First-principles data

Crystal  Symmetry  System  Functional  Result
SrTiF5  C2/c, no. 15  at 6 GPa  r²SCANh  calculated band gap 2.48 eV
Cr2AlB  P63/mmc  +0.8% uniaxial strain along [11-20]  DFT (LDA)  volume 10.8 Å³ per atom